Simulation summary

HSE06 predicts that Cd substituting for Li in LiScHf2O6 (space group R3) (1 in 4) has a calculated widest gap in the density of states around EF of 5.883 eV and a calculated energy gap between occupied and unoccupied states of 0.000 eV.

r²SCAN predicts that chromium tetraboride (CrB4) (space group #71) has a density of electronic states g(E) within roughly 0.4 eV on either side of the Fermi level of 0.127 states/eV per atom, a GH of 273.4 GPa, an E_Hill of 622.7 GPa, a Poisson's ratio (Hill) of 0.139, a polycrystalline longitudinal sound velocity of 12.32 km/s and a transverse wave speed cT in a polycrystalline solid of 7.977 km/s.

HSE06 gives the (110) face of Cu2HgGeSe2Te2 (space group #42) (11.9 Å slab) (remark: doubtful: it includes the strain energy of another functional's geometry) a surface energy γ of 0.5 J/m².

r²SCAN+SOC predicts that the (100) face of TiPtSi2 (space group #31) (8.0 Å slab) (remark: doubtful: it includes the strain energy of another functional's geometry) has a surface energy γ of 1.1 J/m².

GAM predicts that the (100) face of Rb4KF5 (space group #139) (7.9 Å slab) has a valence band maximum below the vacuum level of 5.3 eV.

N12-SX predicts that the (100) face of NaIBr3 (space group #2) (11.1 Å slab) has a CBM depth below vacuum of 4.5 eV.

r²SCAN predicts that a neutral H interstitial defect in silver bismuth tungstate (AgBiW2O8) (space group #12) (24-atom supercell, referenced to the pure elements) has a ΔEf of 0.6 eV.

r²SCAN gives the (001) face of K2Ag2GeS4 (space group #70) (5.2 Å slab) a valence band maximum below the vacuum level of 5.2 eV.

HSE06 gives the (010) surface of Ga5P4Sb (space group Cm) (7.9 Å film) a calculated minimum direct band gap of 1.994 eV.

RS-DDH predicts that Si substituting for As in FrRb2Ag3As2 (space group R-3m) (1 in 8) has a total magnetic moment per cell of 1 μB and a largest atomic spin magnetic moment of 0.161 μB.

LDA gives a neutral N vacancy in AgNCO (space group Cmcm) (32-atom cell, from the pure elements) (remark: doubtful: it includes the strain energy of another functional's geometry) a ΔEf of -0.4 eV.

r²SCAN predicts that a neutral Mg interstitial in RbMg4Bi3 (space group #123) (32-atom supercell) has a calculated widest gap in the density of states around EF of 0.420 eV and a calculated energy gap between occupied and unoccupied states of 0.000 eV.